* Mo1 Ni1 P1 (Pnma, No. 62): HSE06 hybrid DFT density of states within about 0.4 eV of the Fermi energy 0.467 states/eV per atom